First-principles data

r2SCAN+U run on FeBaRaTeO6 in C2/m, no. 12 finished: magnetization M = 0.0 μB/atom
AFQMC on cohesion (against r2SCAN+rVV10) run on TeSeO4 in P21 finished: AFQMC correction to E_coh = -0.17 eV per atom
r2SCAN+rVV10 with independent particles and G0W0's gap run on rubidium nickel selenide Rb2Ni3Se4 in Fddd, no. 70, gap: G0W0, wavelength: 589, thickness: 500 finished: spread in the absorption edge across light polarizations = 0.43 eV, theoretical maximum solar cell efficiency for a film 500 nm thick = 25.0 %, ion-clamped dielectric constant within the independent-particle approximation (IPA) = 7.54
r2SCAN+D3 run on MgBr2·2H2O in C2/m, no. 12 finished: volume = 14 Å3/atom
HSE06 hybrid DFT run on zinc thorium tungsten oxide ZnThWO6 in P-1, no. 2 finished: theoretical minimum direct band gap = 4.25 eV
r2SCAN+rVV10 run on NaPbTiOsO6 in F-43m finished: volume = 12 Å3/atom
r2SCAN meta-GGA run on magnesium nickel copper antimonide MgNiCuSb in F-43m, no. 216 finished: mass per unit volume = 7.30 g/cm^3, E_coh = 3.26 eV per atom, N(EF) = 0.197 per eV per atom
r2SCAN+U run on cesium sodium nickel fluoride Cs3Na2Ni2F12 in Cm, no. 8 finished: volume = 17 Å3/atom